PBE0-D3(BJ)/SMD//B3LYP-D4 predicts that the aqueous cleavage of the Si-N bond of Si(NH2)3-N(SiH3)2 (a cluster model of silicon nitride) by water (helped by F⁻) (3 further explicit waters, etchant at 1 mol/L, associative path) (remark: this method missed its lab check; the change with temperature is unreliable; ωB97M-V's Si-N barriers are far below those from measured etch rates) has a log₁₀(k_TST/s⁻¹) per bond (80 °C, [etchant] = 1 M) of -1.6.

PBE0-D3(BJ)/SMD//B3LYP-D4 gives the aqueous cleavage of the B-N bond of B(OH)2-NHBH2 (a cluster model of boron nitride) by water (+3 explicit H2O, pure H2O, associative) (remark: this method missed its lab check; the change with temperature is unreliable; a lower path may exist) a log₁₀(k_TST/s⁻¹) per bond (pure H₂O, 80 °C) of -3.1 and a log₁₀(k_TST/s⁻¹) per bond (pure H₂O, 160 °C) of -1.7.

PBE0-D3(BJ)/SMD//B3LYP-D4 predicts that hydrolysis of the Sn–O bond in the SnO2 cluster model Sn(OH)3-OSn(OH)3 by H2O in aqueous solution (1 further explicit water, in pure water, hydrolysis) (remark: this method missed its lab check; the change with temperature is unreliable; the metal has fewer neighbors than in many solids, so may react far more easily than its film; the metal may hold too few waters; ωB97M-V's barriers on metals are below measured ones; forms with a further bridge, which can be much lower, were left out) has a log₁₀(k_TST/s⁻¹) per bond (pure H₂O, 80 °C) of 8.8 and a log₁₀(k_TST/s⁻¹) per bond (pure H₂O, 160 °C) of 9.5.

DLPNO-CCSD(T)/CBS//B3LYP-D4 plus ωB97M-V/SMD solvation gives hydrolysis of the Si–O bond in the SiO2 cluster model SiF3-OSiH3 by H2O in aqueous solution (+3 explicit H2O, pure H2O, associative) (remark: this method missed its lab check; the change with temperature is unreliable) a log₁₀(k_TST/s⁻¹) per bond (pure H₂O, 80 °C) of 6.3 and a log₁₀(k_TST/s⁻¹) per bond (pure H₂O, 160 °C) of 6.1.

PBE0-D3(BJ)/SMD//B3LYP-D4 predicts that the Si-O bond-breaking step for hydrogen silsesquioxane (cluster model SiH2(OSiH3)-OSiH3) reacting with HF in water (with 3 extra explicit water molecules and 1 M etchant, via an associative route) (remark: this method missed its lab check; the change with temperature is unreliable) has a log₁₀(k_TST/s⁻¹) per bond (80 °C, [etchant] = 1 M) of 3.8.

PBE0-D3(BJ)/SMD//B3LYP-D4 predicts that the aqueous-phase reaction of HF plus H3PO4 with the low-k SiCOH model cluster Si(OSiH3)2(CH3)–OSiH3 that breaks the Si–O bond (with 3 extra water molecules treated explicitly, 1 mol L⁻¹ preassembled etchant, via an associative pathway) (remark: this method missed its lab check; the change with temperature is unreliable) has a base-10 logarithm of the per-bond Eyring rate in s⁻¹ at 80 °C and a pre-associated etchant concentration of 1 mol L⁻¹ of -0.8 and a base-10 logarithm of the per-bond Eyring rate in s⁻¹ at 160 °C and a pre-associated etchant concentration of 1 mol L⁻¹ of -0.2.

ωB97M-V/C-PCM//B3LYP-D4 gives the aqueous cleavage of the Si-N bond of Si(OPO(OH)2)(OH)2-NHSiH3 (a cluster model of nitride in phosphoric acid) by acid hydrolysis with H3O⁺ (with 3 extra explicit water molecules and 1 M etchant, via an associative route) (remark: this method missed its lab check; the change with temperature is unreliable; ωB97M-V's Si-N barriers are far below those from measured etch rates) a log₁₀(k_TST/s⁻¹) per bond (80 °C, [etchant] = 1 M) of 7.2 and a log₁₀(k_TST/s⁻¹) per bond (160 °C, [etchant] = 1 M) of 6.2.

LC-ωPBE-D3(BJ)/SMD//B3LYP-D4 predicts that the aqueous cleavage of the B-O bond of [B(OH)2F-OSiH3]⁻ (a cluster model of borosilicate glass) by acid hydrolysis with H3O⁺ (reactants plus 3 explicit H2O, etchant conc. 1 M, dissociative mechanism) (remark: this method missed its lab check; the change with temperature is unreliable) has a log₁₀(k_TST/s⁻¹) per bond (80 °C, [etchant] = 1 M) of 6.5 and a log₁₀(k_TST/s⁻¹) per bond (160 °C, [etchant] = 1 M) of 6.0.

PBE0-D3(BJ)/SMD//B3LYP-D4 predicts that aqueous Si-O scission with NH3 as the etching species (Si(OSiH3)2(OH)-OSiH3 cluster for SiO2) (with 3 extra explicit water molecules and 1 M etchant, via an associative route) (remark: this method missed its lab check; the change with temperature is unreliable) has a log₁₀(k_TST/s⁻¹) per bond (80 °C, [etchant] = 1 M) of -5.9.

r²SCAN-D4/SMD//B3LYP-D4 gives the aqueous reaction SiF3-NHSiH3 + NH2O⁻ (Si–N scission, SiN_x cluster model) (with 3 extra explicit water molecules and 1 M etchant, via an associative route) (remark: this method missed its lab check; the change with temperature is unreliable; ωB97M-V's Si-N barriers are far below those from measured etch rates) a log₁₀(k_TST/s⁻¹) per bond (80 °C, [etchant] = 1 M) of 6.7.

ωB97M-V/C-PCM//B3LYP-D4 predicts that the aqueous cleavage of the Si-Cl bond of Si(SiH3)3-Cl (a cluster model of silicon after a halogen's etch) by H3PO4 (3 further explicit waters, etchant at 1 mol/L, associative path) (remark: this method missed its lab check; the change with temperature is unreliable; rough, as its top isn't a saddle) has a log₁₀(k_TST/s⁻¹) per bond (80 °C, [etchant] = 1 M) of 3.2 and a log₁₀(k_TST/s⁻¹) per bond (160 °C, [etchant] = 1 M) of 3.2.

r²SCAN-D4/SMD//B3LYP-D4 gives the aqueous cleavage of the Si-O bond of Si(OH)2-O in the ring Si(OH)2O(SiH2O) (a cluster model of strained SiO2) by water (+3 explicit H2O, pure H2O, associative) (remark: this method missed its lab check; the change with temperature is unreliable) a log₁₀(k_TST/s⁻¹) per bond (pure H₂O, 80 °C) of 8.6 and a log₁₀(k_TST/s⁻¹) per bond (pure H₂O, 160 °C) of 7.6.

LC-ωPBE-D3(BJ)/SMD//B3LYP-D4 predicts that HO2⁻ oxidation of the germanium–hydrogen bond of GeH(GeH3)2-H, a cluster representing germanium, in aqueous medium (1 further explicit water, etchant at 1 mol/L, one-step oxidation) (remark: this method missed its lab check; the change with temperature is unreliable; with so few waters the separated reactants lie too high, so the etchant seems too reactive; ωB97M-V's barriers for Ge and SiGe are far above those from measured etch rates) has a log₁₀(k_TST/s⁻¹) per bond (80 °C, [etchant] = 1 M) of -10.7.

r²SCAN-D4/SMD//B3LYP-D4 gives the cleavage of the Si-Si bond in the Si model cluster Si(OH)3-SiH3 by HO2⁻ in aqueous solution with retention of the anion's O-O bond (with 3 extra explicit water molecules and 1 M etchant, via an associative route) (remark: this method missed its lab check; the change with temperature is unreliable) a log₁₀(k_TST/s⁻¹) per bond (80 °C, [etchant] = 1 M) of 4.9.

r²SCAN-D4/SMD//B3LYP-D4 predicts that the aqueous cleavage of the Si-O bond of Si(OSi(OH)3)F2-OSi(OH)3 (a cluster model of SiO2) by F⁻ (3 further explicit waters, etchant at 1 mol/L, associative path) (remark: this method missed its lab check; the change with temperature is unreliable) has a log₁₀(k_TST/s⁻¹) per bond (80 °C, [etchant] = 1 M) of 6.2.

PBE0-D3(BJ)/SMD//B3LYP-D4 gives aqueous F⁻ attack on cluster-modeled low-k organosilicate (Si(CH3)2(OH)-OH) with Si-O bond rupture (with 3 extra explicit water molecules and 1 M etchant, via an associative route) (remark: this method missed its lab check; the change with temperature is unreliable) a log₁₀(k_TST/s⁻¹) per bond (80 °C, [etchant] = 1 M) of -3.2.

PBE0-D3(BJ)/SMD//B3LYP-D4 gives Si-Si scission by HF(aq) (Si model cluster: Si(OH)3-SiH3) (with 3 extra explicit water molecules and 1 M etchant, via an associative route) (remark: this method missed its lab check; the change with temperature is unreliable) a log₁₀(k_TST/s⁻¹) per bond (80 °C, [etchant] = 1 M) of 0.6.

r²SCAN-D4/SMD//B3LYP-D4 predicts that the aqueous oxidation of the Ga-P bond of GaCl2(H2O)-PH2 (a cluster model of GaP) by H2O2 (3 further explicit waters, etchant at 1 mol/L, multistep oxidation) (remark: this method missed its lab check; the change with temperature is unreliable; B3LYP-D4 and ωB97M-V disagree, so the saddle may be misplaced; the metal has fewer neighbors than in many solids, so may react far more easily than its film; the metal may hold too few waters; ωB97M-V's barriers on metals are below measured ones) has a log₁₀(k_TST/s⁻¹) per bond (80 °C, [etchant] = 1 M) of 4.6.

PBE0-D3(BJ)/SMD//B3LYP-D4 gives aq. HO2⁻ oxidation of Si(SiH3)2(OH)-SiH3 (Si-Si bond, Si cluster model) (explicit solvation by 4 extra waters, 1 molar etchant, oxidation in more than one elementary step) (remark: this method missed its lab check; the change with temperature is unreliable) a log₁₀(k_TST/s⁻¹) per bond (80 °C, [etchant] = 1 M) of 6.2.

PBE0-D3(BJ)/SMD//B3LYP-D4 gives the aqueous cleavage of the Si-Si bond of Si(OSiH3)(SiH3)2-SiH3 (a cluster model of silicon under its native oxide) by HF2⁻ (3 further explicit waters, etchant at 1 mol/L, direct path with no adduct) (remark: this method missed its lab check; the change with temperature is unreliable; B3LYP-D4 and ωB97M-V disagree, so the saddle may be misplaced; a lower path may exist) a log₁₀(k_TST/s⁻¹) per bond (80 °C, [etchant] = 1 M) of -4.0.

r²SCAN-D4/SMD//B3LYP-D4 predicts that Si–N bond rupture upon H3PO4 attack on the silicon nitride model compound Si(OH)3-NH2 in aqueous media (with 3 extra explicit water molecules and 1 M etchant, via an associative route) (remark: this method missed its lab check; the change with temperature is unreliable; ωB97M-V's Si-N barriers are far below those from measured etch rates) has a log₁₀(k_TST/s⁻¹) per bond (80 °C, [etchant] = 1 M) of 9.1 and a log₁₀(k_TST/s⁻¹) per bond (160 °C, [etchant] = 1 M) of 9.9.

ωB97M-V/C-PCM//B3LYP-D4 gives Ge cluster model Ge(GeH3)2(OH)-GeH3 undergoing Ge-Ge oxidation by peroxyacetic acid in water (+3 explicit H2O, 1 M etchant, 1-step oxidation) (remark: this method missed its lab check; the change with temperature is unreliable; B3LYP-D4 and ωB97M-V disagree, so the saddle may be misplaced; probably too high, as this functional overestimates saddles with a long O-O bond; ωB97M-V's barriers for Ge and SiGe are far above those from measured etch rates) a log₁₀(k_TST/s⁻¹) per bond (80 °C, [etchant] = 1 M) of -8.7.

LC-ωPBE-D3(BJ)/SMD//B3LYP-D4 predicts that HF-mediated Si–N bond breaking with H3O⁺ participation in the Si(NH2)2(OH)-NH2 cluster model of SiN_x in aqueous media (with 3 extra water molecules treated explicitly, 1 mol L⁻¹ preassembled etchant, via an associative pathway) (remark: this method missed its lab check; the change with temperature is unreliable; another path, with a much lower barrier, may be taken instead; ωB97M-V's Si-N barriers are far below those from measured etch rates) has a base-10 logarithm of the per-bond Eyring rate in s⁻¹ at 80 °C and a pre-associated etchant concentration of 1 mol L⁻¹ of 5.3.

r²SCAN-D4/SMD//B3LYP-D4 predicts that the aqueous cleavage of the Si-Ge bond of Si(OSiH3)3-GeH3 (a cluster model of SiGe under its native oxide) by F⁻ (3 further explicit waters, etchant at 1 mol/L, associative path) (remark: this method missed its lab check; the change with temperature is unreliable; rough, as its top isn't a saddle; ωB97M-V's barriers for Ge and SiGe are far above those from measured etch rates) has a log₁₀(k_TST/s⁻¹) per bond (80 °C, [etchant] = 1 M) of 4.8.